DFT-r2SCAN gives the hcp Ru(0001) / 2 atomic planes of bcc Mo(110) / hcp Ru(0001) junction (layers given from bottom to top, coincidence supercell of 15:14:15 surface cells, strain ≤ 1.8%, close-packed directions rotated by 11° then 11° from one crystal to the next) (remark: an idealized interface) a layer spacing where the lower ruthenium meets the molybdenum of 2.28 Å and a d_min(Ru–Mo) between the lower Ru and the Mo of 2.45 Å. DFT-r2SCAN predicts that fcc-Cu(111)/hcp-Ru(0001)/fcc-Cu(111) with a 4-atomic-layer Ru film (bottom-up layer order, 13:12:13 surface meshes in the common cell, largest strain 1.8%, in-plane misorientation of close-packed rows 16° between layers 1 and 2 and 16° between layers 2 and 3, crystal axes of the two leads aligned) (remark: an idealized interface) has a Ru–Cu interlayer distance (Cu on top) of 2.28 Å and a shortest Ru–Cu bond length at the upper Ru/Cu interface of 2.46 Å. DFT-r2SCAN gives the fcc Ir(111)–C2/m CuAl(010) contact (from bottom to top, interface supercell of 21:2 surface cells, strain no more than 1.6%, close-packed rows 3° off those of the crystal before) (remark: an idealized interface) a d⊥ between lower Ir and upper CuAl of 2.09 Å, a shortest Ir-Al distance between the lower Ir and the upper CuAl of 2.46 Å and a shortest Ir-Cu distance between the lower Ir and the upper CuAl of 2.56 Å. DFT-r2SCAN gives the fcc Rh(111)–C2/m CuAl(010) contact (from bottom to top, interface supercell of 11:1 surface cells, strain no more than 2.4%, close-packed rows 5° off those of the crystal before) (remark: an idealized interface; a lower structure may exist) a d⊥ between lower Rh and upper CuAl of 2.07 Å, a shortest Rh-Al distance between the lower Rh and the upper CuAl of 2.43 Å and a shortest Rh-Cu distance between the lower Rh and the upper CuAl of 2.60 Å. DFT-r2SCAN predicts that the IrAl(110)/TaN(111)/IrAl(110) sandwich with CsCl-type IrAl and 7 atomic planes of Ta-terminated rock-salt TaN (layers given from bottom to top, coincidence supercell of 8:12:8 surface cells, strain ≤ 3.2%, close-packed directions rotated by 7° then 7° from one crystal to the next) (remark: an idealized interface; a layer is distorted or partly rebuilt) has a layer spacing where TaN meets the upper IrAl slab of 2.36 Å, a shortest N–Al interatomic distance at the upper IrAl/TaN interface of 3.61 Å, a shortest N–Ir interatomic distance at the upper IrAl/TaN interface of 3.67 Å, a shortest Ta–Al interatomic distance at the upper IrAl/TaN interface of 2.59 Å and a shortest Ta–Ir interatomic distance at the upper IrAl/TaN interface of 2.64 Å. DFT-r2SCAN gives the bcc W(110)–hcp Ti(0001)–bcc W(110) double-interface system (Ti thickness: 2 atomic layers) (stack given from the bottom up, 15/14/15 in-plane cell matching, maximum strain 1.3%, parallel close-packed rows) (remark: an idealized interface; a layer is distorted or partly rebuilt) a layer spacing where the lower tungsten meets the titanium of 2.26 Å and a d_min(W–Ti) between the lower W and the Ti of 2.66 Å. DFT-r2SCAN predicts that the (111)/(110) interphase boundary between fcc copper and Os₂Al₃-structure Ru₂Al₃ (from bottom to top, interface supercell of 12:2 surface cells, strain no more than 2.6%, close-packed rows 11° off those of the crystal before) (remark: an idealized interface) has a d⊥ between lower Cu and upper Ru₂Al₃ of 2.23 Å, a shortest Cu-Al distance between the lower Cu and the upper Ru₂Al₃ of 2.43 Å and a shortest Cu-Ru distance between the lower Cu and the upper Ru₂Al₃ of 2.45 Å. DFT-r2SCAN predicts that the Mo-terminated A15 Mo3Al(001) / 7 atomic planes of N-terminated rock-salt TiN(111) / Mo-terminated A15 Mo3Al(001) junction (stack given from the bottom up, 3/10/3 in-plane cell matching, maximum strain 3.1%, parallel close-packed rows) (remark: an idealized interface; a lower structure may exist) has an interlayer distance between the lower Mo₃Al and TiN of 1.30 Å, a d_min(Al-N) between the bottom Mo₃Al and the TiN of 1.89 Å, a d_min(Al-Ti) between the bottom Mo₃Al and the TiN of 2.76 Å, a d_min(Mo-N) between the bottom Mo₃Al and the TiN of 2.00 Å and a d_min(Mo-Ti) between the bottom Mo₃Al and the TiN of 2.81 Å. DFT-r2SCAN gives the fcc Cu(111) / 4 atomic planes of hcp Ti(0001) / hcp Ru(0001) junction (layers given from bottom to top, coincidence supercell of 19:13:16 surface cells, strain ≤ 2.4%, close-packed directions rotated by 10° then 14° from one crystal to the next) (remark: an idealized interface) a layer spacing where the lower copper meets the titanium of 2.25 Å and a d_min(Cu–Ti) between the lower Cu and the Ti of 2.46 Å. DFT-r2SCAN gives the bcc Mo(110) / 7 atomic planes of bcc Ta(110) / bcc Mo(110) junction (listed from the bottom up, strained by up to 3.1%, close-packed rows parallel) (remark: an idealized interface) a layer spacing where the lower molybdenum meets the tantalum of 2.27 Å and a d_min(Mo–Ta) between the lower Mo and the Ta of 2.77 Å. DFT-r2SCAN gives the stack of N-terminated rock-salt TiN(111) (bottom) and fcc Rh(111) (top) (from bottom to top, interface supercell of 7:9 surface cells, strain no more than 0.9%, close-packed rows 19° off those of the crystal before) (remark: an idealized interface) an interlayer spacing (between the lower TiN and the upper Rh) of 1.89 Å, a shortest N–Rh bond length across the TiN(bottom)/Rh(top) interface of 1.98 Å and a shortest Ti–Rh bond length across the TiN(bottom)/Rh(top) interface of 2.93 Å. DFT-r2SCAN gives the fcc Ir(111) / 1 atomic plane of hcp Ti(0001) / fcc Ir(111) junction (listed from the bottom up, matched at 16:13:16 surface cells, strained by up to 1.8%, each crystal's close-packed rows turned from the last one's by 14° then 14°, the two leads twinned) (remark: an idealized interface; a layer is distorted or partly rebuilt) a Ti–Ir interlayer distance (Ir on top) of 2.12 Å and a shortest Ti–Ir bond length at the upper Ti/Ir interface of 2.42 Å. DFT-r2SCAN gives the fcc Ir(111)/bcc Ta(110)/fcc Ir(111) trilayer with a spacer 7 atomic planes thick (films in order from the bottom, supercell of 6/5/6 surface cells, strained ≤ 0.9% to match, close-packed rows of each film at 19° then 19° to those of the film below, lower and upper leads as twin variants) (remark: an idealized interface) a Ta–Ir interlayer distance (Ir on top) of 2.30 Å and a shortest Ta–Ir bond length at the upper Ta/Ir interface of 2.51 Å. DFT-r2SCAN predicts that the fcc Ir(111) / 4 atomic planes of fcc Al(111) / fcc Ir(111) junction (listed from the bottom up, strained by up to 2.5%, close-packed rows parallel, the two leads twinned) (remark: an idealized interface; a layer is distorted or partly rebuilt) has an Al–Ir interlayer distance (Ir on top) of 2.01 Å and a shortest Al–Ir bond length at the upper Al/Ir interface of 2.56 Å. DFT-r2SCAN gives the hcp Ru(0001) / 4 atomic planes of rock-salt ZrN(001) / hcp Ru(0001) junction (listed from the bottom up, matched at 5:3:5 surface cells, strained by up to 1.4%, each crystal's close-packed rows turned from the last one's by 14° then 14°) (remark: an idealized interface) an interlayer spacing between the lower Ru and the ZrN of 2.47 Å, a minimum Ru–N separation across the lower Ru/ZrN interface of 2.32 Å and a minimum Ru–Zr separation across the lower Ru/ZrN interface of 2.56 Å. DFT-r2SCAN gives the δ-Ni2Si(010) / 4 atomic planes of hcp Ru(0001) / δ-Ni2Si(010) junction (layers given from bottom to top, coincidence supercell of 2:11:2 surface cells, strain ≤ 2.3%, close-packed directions rotated by 1° then 1° from one crystal to the next) (remark: an idealized interface) an interlayer spacing (between the Ru and the upper Ni2Si) of 2.12 Å, a min. interfacial d(Ru-Si) (Ru layer to top Ni₂Si) of 2.40 Å and a min. interfacial d(Ru-Ni) (Ru layer to top Ni₂Si) of 2.44 Å. DFT-r2SCAN predicts that the fcc Rh(111)/TaN(001)/fcc Rh(111) junction with 4 atomic layers of rock-salt TaN (films in order from the bottom, supercell of 15/10/15 surface cells, strained ≤ 2.2% to match, close-packed rows of each film at 4° then 4° to those of the film below, lower and upper leads as twin variants) (remark: an idealized interface) has an interlayer spacing between the lower Rh and the TaN of 2.48 Å, a minimum Rh–N separation across the lower Rh/TaN interface of 2.55 Å and a minimum Rh–Ta separation across the lower Rh/TaN interface of 2.37 Å. DFT-r2SCAN gives the CsCl-type RuAl(110) / 4 atomic planes of bcc Mo(110) / CsCl-type RuAl(110) junction (stack given from the bottom up, 2/4/2 in-plane cell matching, maximum strain 3.5%, parallel close-packed rows) (remark: an idealized interface) an interlayer spacing (between the lower RuAl and the Mo) of 2.22 Å, an Al–Mo distance of closest approach between the Mo interlayer and the RuAl beneath it of 2.78 Å and a Ru–Mo distance of closest approach between the Mo interlayer and the RuAl beneath it of 2.60 Å. DFT-r2SCAN predicts that the rocksalt-TiC(001)/fcc-Ir(111) interface (from bottom to top, interface supercell of 11:16 surface cells, strain no more than 1%, close-packed rows 4° off those of the crystal before) (remark: an idealized interface) has an interlayer spacing (between the lower TiC and the upper Ir) of 2.09 Å, a shortest C–Ir bond length across the TiC(bottom)/Ir(top) interface of 2.06 Å and a shortest Ti–Ir bond length across the TiC(bottom)/Ir(top) interface of 2.49 Å. DFT-r2SCAN predicts that the C11b MoSi2(110) / 1 atomic plane of rock-salt TiN(001) / C11b MoSi2(110) junction (layers given from bottom to top, coincidence supercell of 6:12:6 surface cells, strain ≤ 2.5%, close-packed directions rotated by 3° then 3° from one crystal to the next) (remark: an idealized interface; a layer is distorted or partly rebuilt) has an interlayer distance between the lower MoSi₂ and TiN of 2.48 Å, a d_min(Si-N) between the bottom MoSi₂ and the TiN of 1.83 Å, a d_min(Si-Ti) between the bottom MoSi₂ and the TiN of 2.50 Å, a d_min(Mo-N) between the bottom MoSi₂ and the TiN of 2.25 Å and a d_min(Mo-Ti) between the bottom MoSi₂ and the TiN of 2.83 Å. DFT-r2SCAN gives the D022 Al3Ti(112) / 7 atomic planes of Ta-terminated rock-salt TaN(111) / D022 Al3Ti(112) junction (bottom-up layer order, 3:10:3 surface meshes in the common cell, largest strain 1.5%, in-plane misorientation of close-packed rows 28° between layers 1 and 2 and 28° between layers 2 and 3, crystal axes of the two leads aligned) (remark: an idealized interface) a layer spacing where TaN meets the upper Al₃Ti slab of 2.39 Å, a shortest N–Al interatomic distance at the upper Al₃Ti/TaN interface of 3.58 Å, a shortest N–Ti interatomic distance at the upper Al₃Ti/TaN interface of 3.78 Å, a shortest Ta–Al interatomic distance at the upper Al₃Ti/TaN interface of 2.60 Å and a shortest Ta–Ti interatomic distance at the upper Al₃Ti/TaN interface of 2.69 Å. DFT-r2SCAN gives the stack of N-terminated rock-salt TaN(111) (bottom) and fcc Al(111) (top) (from bottom to top, interface supercell of 13:16 surface cells, strain no more than 0.4%, close-packed rows 14° off those of the crystal before) (remark: an idealized interface) an interlayer spacing (between the lower TaN and the upper Al) of 1.85 Å, a shortest N–Al bond length across the TaN(bottom)/Al(top) interface of 1.86 Å and a shortest Ta–Al bond length across the TaN(bottom)/Al(top) interface of 3.34 Å. DFT-r2SCAN gives the fcc Rh(111) / C40 NbSi2(0001) junction (listed from the bottom up, matched at 3:1 surface cells, strained by up to 1.5%, close-packed rows parallel) (remark: an idealized interface) a d⊥ between lower Rh and upper NbSi₂ of 2.07 Å, a shortest Rh-Si distance between the lower Rh and the upper NbSi₂ of 2.33 Å and a shortest Rh-Nb distance between the lower Rh and the upper NbSi₂ of 2.63 Å.